tetragonal InSb2Se (P4/mmm), (2 1 0) surface plane
functional: GGA-PBEsol
work function φ: 4.3 eV

tetragonal BiLa2 (I4/mmm), (1 1 0) surface plane
functional: r²SCAN
work function φ: 3.1 eV

monoclinic AlRhSi (P2_1/m), (0 1 0) surface plane
functional: r²SCAN
work function φ: 4.9 eV

tetragonal CoMg4Sc2 (I4/mmm), (1 0 7) surface plane
functional: r²SCAN
work function φ: 3.7 eV